How well do first-principles methods describe RbHg2 (Imma)?

### Density
| source | value | notes |
|---|---|---|
| lab | 8.06 g/cm³ | KHg2 type |
| DFT (r2SCAN) | 7.75 g/cm³ | calculated |
| DFT-PBEsol | 8.162 g/cm³ | calculated |